Computed values

Formula & Space group & Case & Method & Remark & Result \\
\hline
trigonal Na$_{3}$RbTe$_{2}$ & P-3m1 & constrained to the RbAg$_{3}$Te$_{2}$ lattice & HSE06 & - & computed E$_{g}$ 1.79 eV \\
tetragonal InV$_{2}$ & I4/mmm & uniaxial strain ε = +3% along [001] & PBEsol & - & computed E$_{g}$ 0.00 eV \\
rhombohedral GaIn$_{3}$P$_{3}$Sb & R3m & uniaxial strain ε = +1.5% along [1-100] & r2SCAN & - & energy relative to the unstrained structure 1.719 meV per atom; uniaxial tensile stress (negative in compression) 1.392 GPa \\
tetragonal As$_{2}$Ga$_{4}$InP$_{3}$ & I-4m2 & - & PBEsol & - & electron effective mass 0.06 m0 \\
monoclinic Hg$_{3}$MgS$_{2}$Te$_{2}$ & Pm & - & r2SCAN & without LO-TO splitting & highest Γ-point phonon frequency 344 1/cm \\
orthorhombic Au$_{2}$Cl$_{6}$Ra & Immm & - & PBEsol & - & density of states N(E) averaged over approximately E$_{F}$ ± 0.2 eV 0.144 states/eV per atom \\
orthorhombic AsMoP$_{3}$Ta$_{3}$ & Amm2 & - & WC & - & density of states N(E) averaged over approximately E$_{F}$ ± 0.2 eV 0.375 states/eV per atom \\
trigonal GaIn$_{2}$N$_{3}$ & P3m1 & - & r2SCAN+SOC & - & computed E$_{g}$ 0.25 eV \\
Sc4S & R-3m & - & PBEsol & - & density of states N(E) averaged over approximately E$_{F}$ ± 0.2 eV 1.319 states/eV per atom \\
C40 tantalum digermanide & - & - & rev-vdW-DF2 & without LO-TO splitting & highest Γ-point phonon frequency 237 1/cm \\
Mg2ZnO3 & P4/nmm & -1.5% uniaxial strain along [100] & vdW-DF2 & - & computed E$_{g}$ 1.98 eV \\
tetragonal STiY & P4/nmm & - & MACE-MPA-0 (machine-learned potential) & - & lowest zone-centre optic mode frequency (negative when imaginary) 76.97 1/cm \\
hexagonal Ba$_2$Zn$_2$SiGe & No. 187 & - & mBEEF & - & volume per atom 27.4 Å³/atom \\
tetragonal Ag$_{2}$Ti & P4/nmm & - & PBEsol & without LO-TO splitting & highest Γ-point phonon frequency 297 1/cm \\
monoclinic AlMo & Cm & constrained to the VAl lattice & PBEsol & - & density of states N(E) averaged over approximately E$_{F}$ ± 0.2 eV 0.689 states/eV per atom; intraband plasma frequency ω$_{p}$ (isotropic average) 3.111 eV; ⟨ρλ⟩ (orientational average) 15.29 10⁻¹⁶ Ω m² \\
cubic AlAsO$_{4}$ (aluminum arsenate) & Fd-3m & - & PBEsol & - & max. Γ phonon freq. (computed cell) 1001 1/cm; Hill-averaged Poisson ratio 0.355 \\
trigonal C$_{5}$HfMo$_{2}$Si$_{2}$ & P3m1 & - & vdW-DF-cx & - & density of states N(E) averaged over approximately E$_{F}$ ± 0.2 eV 0.369 states/eV per atom \\
tetragonal PtTi$_{4}$Zn & P4/mmm & - & PET-OMat-S (machine-learned potential) & - & volume per atom 16.2 Å³/atom \\
Lu2GeMoO8 & I-4 & on the lattice of La2GeMoO8 & HSE06 & - & computed direct band gap 3.704 eV \\
orthorhombic Ba$_{2}$CuGe$_{6}$Ni & Amm2 & - & HSE06 & - & computed E$_{g}$ 0.00 eV \\
monoclinic Al$_{3}$Ga$_{2}$O$_{8}$ & C2/m & (010)-plane biaxial strain: +2%, cell clamped out of plane & r2SCAN & - & lowest zone-centre optic mode frequency (negative when imaginary) 161.7 1/cm \\
tetragonal CaCu$_{2}$Se$_{4}$Si & I-42m & - & optB88-vdW & - & electron effective mass 0.16 m0 \\
tetragonal CrRh$_{2}$Sn & I4/mmm & uniaxial strain ε = -2% along [110] & SevenNet-l3i5 (machine-learned potential) & - & max. Γ phonon freq. (computed cell) 235.3 1/cm; energy relative to the unstrained structure 2.807 meV per atom; uniaxial tensile stress (negative in compression) -3.112 GPa \\
monoclinic CdPbSe$_{4}$Sn$_{2}$ & P2/m & uniaxial [100] strain of +1.5%, laterally clamped & PBEsol & - & energy relative to the unstrained structure 1.528 meV per atom; uniaxial tensile stress (negative in compression) 1.241 GPa \\